hafnium oxide (HfO$_2$) in Pca2$_1$, orthorhombic, yttrium-on-hafnium substitution (YHf), charge +1, spin 1, about C1 symmetry, nucleus: Hf with 7 O at 2.05 to 2.21 Å, 4.2 Å from the atom with the most spin by r2SCAN on HSE06 geometries (remark: a lower, rearranged state exists; the defect's images may have set the spin's place; the electron may be partly the host's own; the isotropic part lacks core polarization) → isotropic ¹⁷⁷Hf hyperfine coupling a -10.5 MHz, axial ¹⁷⁷Hf hyperfine coupling b (A∥ = a + 2b) 0.31 MHz